First-principles data

| Compound | System | Theory | Remark | Out-of-plane electronic polarizability per area over ε0 (slope of the potential step against the field) [Å] |
|---|---|---|---|---|
| a CuInP2S6-type monolayer of CuBiP2S6 in its polar form | the polar form is taken with its dipole pointing up, in an applied vertical field D/ε0, positive upward, atoms held fixed | DFT-PBEsol | not checked against measurements | 5.27 |